First-principles data

compound & system & theory & isotropic ¹³C hyperfine coupling a [MHz] & axial ¹³C hyperfine coupling b (A∥ = a + 2b) [MHz] & net spin on the atom (in its Voronoi cell) [electrons] & net s spin on the atom (in its PAW sphere) [electrons] & net p spin on the atom (in its PAW sphere) [electrons] \\
\hline
4H-SiC & Si-site W, 4H polytype, charge -1, spin 3/2, on the hexagonal site of Si, about C3v symmetry, nucleus: C with 3 Si at 1.84 to 1.85 Å and 1 W at 2.09 Å, 2.09 Å from the atom with the most spin & DFT-HSE06 & -8.13 & 0.34 & 0.097 & -0.003 & 0.004 \\